## the aqueous cleavage of the Si-O bond of Si(OH)2-O in the ring Si(OH)2O(SiH2O)4 (a cluster model of SiO2) by H2F3⁻, 3 further explicit waters, etchant at 1 mol/L, associative path
PBE0-D3(BJ)/SMD//B3LYP-D4 results
remark: this method missed its lab check; the change with temperature is unreliable
log10(k_Eyring/s⁻¹) per bond at 80 °C with 1 mol/L etchant: 4.6

## interstitial O atom in the vicinity of the a-Al2O3/a-In3GaZn2O8 interface, d = 7.3 Å from interface 2 (a-In3GaZn2O8 side), In_1O_1Zn_1 neighbour shell at q = +2, In_2Zn_2 at q = -2
HISS results
remark: one site in one model; not converged with the cell's size; the same calculation in HSE06 missed its lab check
effective U for charge state +1: 0.12 eV

## bilayer of α-In2Se3-type Al2Te3 (fourfold side down) on α-In2Se3-type Al2Te3 (fourfold side up) in AcBbA AbBcA stacking, stacking written from the bottom layer up, anion sites capitalized
HSE06-D3(BJ) on r²SCAN+rVV10 geometries results
remark: not checked against measurements; sensitive to the layer spacing, which this method didn't relax
E_rel w.r.t. AcBbA BcCaB stacking: 142.78 meV per unit cell

## [In(H2O)6]³⁺(aq) + CN⁻(aq) ⇌ [In(CN)(H2O)5]²⁺(aq) + H2O, ligand, in any protonation state: cyanide
r²SCAN-D4/SMD//B3LYP-D4 with no outer waters results
remark: the same calculation in ωB97M-V/SMD missed its lab check; the method's mean absolute error on like measurements is 10.1 log units
common logarithm of the equilibrium binding constant at 25 °C: 15.9

## bare Ag(111), ordered monolayer of the thiol C11H24OS (R-SH → RS* + ½ H2, R = 11-hydroxyundecyl), 3.97 molecules per nm², 2 per cell
optB88-vdW on rev-vdW-DF2 geometries results
remark: not checked against measurements; without the metal adatoms that real thiolates bind
ΔE_rxn per molecule (vs uncoated surface + gas, negative if favourable): -2.03 eV

## intermediate local minimum on the PES of the gas-phase insertion TiBr4 + GeH2 → Ti(GeH2Br)Br3, off-path singlet with both the original and the newly formed bonds
ωB97M-V//ωB97X-D3(BJ) results
remark: not checked against measurements
H − H(separated reactants) at 298 K: -100.7 kJ/mol

## wurtzite AlN (space group P6_3mc), Zr(Al)–C(N) center, charge -1, spin 1/2, about Cs symmetry, nucleus: N with 4 Al at 1.89 to 1.91 Å, 3.52 Å from the atom with the most spin
DD-PBE0 on HSE06 geometries results
remark: rough, as it's sensitive to the k-mesh
¹⁴N isotropic hyperfine coupling constant: 4.49 MHz
¹⁴N dipolar HFCC A_dip (A∥ = A_iso + 2A_dip): 0.23 MHz

## hydroxyl-covered monoclinic ZrO2(-111) with a bridging OH density of 4.5 × 10¹⁴ cm⁻², C atom (bonded to H and 2 N; C-N 1.33 to 1.35 Å) of intact adsorbed 1,2,4-triazole, coverage = 0.75/nm2
PBEsol ΔSCF on r²SCAN+rVV10 geometries results
remark: not checked against measurements
core-level C 1s binding-energy shift (relative to C bonded to H and 2 N in gaseous triazole, 1.32 and 1.36 Å from its heavy neighbours): -0.89 eV

## reaction dmap* → CH3N(CH3)CH2C(CH3)O* + H* on Al-terminated Ni2Al3(10-11), dmap: 1-dimethylamino-2-propoxide
optB88-vdW//rev-vdW-DF2 results
remark: not checked against measurements
reaction energy with each species adsorbed separately: -0.12 eV

## amorphous Ga-Zn mixed oxide with a molar Ga-to-Zn ratio of 1:1, Ga atom (with a share of the trapped electrons; neighbours O at 1.94, 1.95, 2.03 and 2.05 Å; nearest metal Ga at 2.47 Å; 2.64 Å from the defect) at interstitial H (charge -1; as a hydroxyl; nearest metals Zn at 2.4 Å, Zn at 2.5 Å, Ga at 2.6 Å, Zn at 2.7 Å and Ga at 2.9 Å)
r²SCAN results
remark: such values missed their lab check; a learned potential made the glass; metals trap two of the electrons
⁷¹Ga QCC (C_Q): -27.2 MHz
EFG tensor asymmetry: 0.64

## hexagonal BN (space group P6_3/mmc), layered hexagonal structure, (0001)[2-1-10] shear, other stresses relaxed
r²SCAN+rVV10 results
strain normal to the shear plane at 14% shear strain: 1.1 %

## interstitial H near the interface of HfSiO4 on Si(001), 0.2 Å into the amorphous HfSiO4 from interface 1, the upper (001) face of Si against HfSiO4, bonded to 1 Si at charge +1, bonded to 1 Si at charge -1, Fermi level at the VBM of Si, against H2 molecules
HISS results
remark: one site in one model; its rebonding leaves an atom further out short of a bond; not checked against measurements
ΔHf (q = 0): 1.09 eV

## pristine W(110), surface W atom (bonded to 10 W, and to 2 C of the adsorbate; 0.1 Å above the adsorbate-free surface's top heavy atom) beside intact adsorbed Ru(EtCp)2, coverage = 0.88/nm2
r²SCAN on r²SCAN+rVV10 geometries results
remark: partly dissociated, with a bond stretched by over 18%
Bader charge on W in the ground state: 0.31 e

## abstraction reaction SiH(CH3)3 + F → Si(CH3)3 + HF in the gas phase
ωB97M-V on a saddle from the learned potential OrbMol-v2 results
remark: not checked against measurements; DFT didn't confirm this saddle
electronic energy of the doublet transition state relative to the separated reactants: -5.7 kJ/mol

## reaction Si2Cl6* → SiCl2SiCl3* + Cl* on Si-terminated PtSi(011) (axes b < a < c) precovered with 5.7 Cl per nm², slab cell with a surface area of 1.58 nm²
rev-vdW-DF2 results
remark: this method missed its lab check on clean surfaces' barriers; the surface itself rearranges; DFT didn't follow the whole path
intrinsic activation energy of the surface step, from the adsorbed reactant: 2.19 eV
apparent activation energy relative to the gas-phase reactant: 1.86 eV

## gas-phase dissociative ionization e⁻ + Cu(OH)(iPr-amd) → Cu(OH) + iPr-amd⁺ (rearranged) + 2 e⁻, iPr-amd: N,N'-diisopropylacetamidinato
r²SCAN-D4//ωB97X-D3(BJ) results
remark: not checked against measurements
minimum energy thermochemically required for the reaction at 0 K: 8.77 eV

## the aqueous cleavage of the Ga-N bond of GaCl2(H2O)-NHGa(OH)2(H2O) (a cluster model of GaN) by H2O2 (keeping its O-O bond), 3 further explicit waters, etchant at 1 mol/L, a path on which the metal first binds the new group
r²SCAN-D4/SMD//B3LYP-D4 results
remark: this method missed its lab check; the metal has fewer neighbors than in many solids, so may react far more easily than its film; the metal may hold too few waters; ωB97M-V's barriers on metals are below measured ones; forms with a further bridge, which can be much lower, were left out
maximum Gibbs energy rise from the reactants or any minimum to a later transition state at 25 °C: 66.3 kJ/mol
log10(k_Eyring/s⁻¹) per bond at 25 °C with 1 mol/L etchant: 1.2

## amorphous In-Ga-Zn oxide (In:Ga:Zn = 1:4:1), Ga atom (bonded to 4 O; to 5 O without the defect; 2.02 Å from the defect) at an O vacancy (charge 0; the missing O was bonded to 1 In and 2 Ga; nearest metals Ga at 1.3 Å, In at 1.9 Å, Ga at 2.0 Å, Zn at 3.3 Å and Ga at 3.4 Å)
HSE06 on r²SCAN geometries results
remark: such values missed their lab check; a learned potential made the glass
⁷¹Ga QCC (C_Q): -23.4 MHz

## hydrogen-terminated germanium (100)-(2×1) with one hydrogen atom at each end of every dimer, band of the antisymmetric deformation of CH3 bonded to N (mixed with the antisymmetric deformation of CH3 bonded to C; 2 modes per cell) at the reacting site after the step Ge-H* + Hf(NEtMe)4 → Ge-NEtMe* + HfH(NEtMe)3, 1.3 nm² per periodic cell
GGA-PBEsol results
remark: the product may have lower forms
intensity-weighted average harmonic wavenumber: 1408 1/cm

## (0001)-oriented wurtzite-type Zn0.67Mg0.33O between B-terminated ZrB2(0001) electrodes at zero bias, film thickness: 8 cation planes, alloy order: zigzag minority-cation chains, electrodes: AlB2-type ZrB2 strained to the film, interfaces: abrupt, single domain
HSE06 band edges on the r²SCAN+rVV10 line-up results
remark: this method missed its lab check; carriers spilled into the film in r2SCAN+rVV10, so barriers and fields reflect a pinned band edge, not the interface
n-type Schottky barrier with polarisation pointing away from the interface: -0.83 eV
electron injection barrier at the electrode to which the polarization points: 1.50 eV
p-type Schottky barrier with polarisation pointing away from the interface: 4.24 eV
hole barrier height for polarization directed toward the interface: 1.92 eV

## bixbyite In2O3 (space group Ia-3), F(i), overall spin moment 1 μB when the defect charge is 0, 0 μB when it is -1
HISS results
mass-weighted structural difference ΔQ = (Σ mi ΔR_i²)^½ between charge states 0 and -1: 5.55 amu^½ Å
largest shift in atomic position between the relaxed 0 and -1 charge states: 0.65 angstrom

## bare Mo(110) surface, band of the symmetric C-H stretch of CH2 bonded to C and Ru (mixed with the antisymmetric C-H stretch of CH3 bonded to C; 2 modes per cell) at the reacting site after the step Ru(dmbd)(CO)3 → Ru(dmbd)(CO)2* + CO* (dmbd = 2,3-dimethylbutadiene), 1.1 nm² per periodic cell
r²SCAN+rVV10 results
remark: not checked against measurements; the product may have lower forms
IR intensity per cell from the dynamic dipole normal to the surface: 4.3 km/mol

## substitutional N on an O site near the amorphous SiO2/amorphous InGaZnO4 interface, 2.5 Å into the amorphous InGaZnO4 from interface 1, at a site bonded to 1 Ga + 1 In + 1 Zn, Fermi level at the VBM of amorphous InGaZnO4, against N2 molecules and O2 molecules
HSE results
remark: one site in one model; a nearby site is lower; a lower state of another sort isn't counted; includes a wider rearrangement of the stack; not converged with the cell's size; an unsure charge correction; not checked against measurements
ΔHf (q = +4): -2.33 eV

## hydroxyl-covered monoclinic HfO2(001) with a bridging OH density of 7.6 × 10¹⁴ cm⁻², Hf atom (in C4H13HfN2O; bonded to 2 N and O, and to 3 O of the surface) of the adsorbed product of the step O-Hf(NMe2)3* + H2O → O-Hf(NMe2)2(OH)* + HNMe2 (earlier: Hf(NMe2)4 binds at O-H and loses NMe2 as HNMe2), coverage = 0.95/nm2
r²SCAN ΔSCF on r²SCAN+rVV10 geometries results
remark: its lab check passed, but had no case like this; its calibration, in a metal, may not carry over; the product may have lower forms; less sure for a transition metal in a compound
binding energy Eb of the hafnium 4f7/2 level with respect to the vacuum level of the surface without adsorbates (calibrated to one measured line): 20.78 eV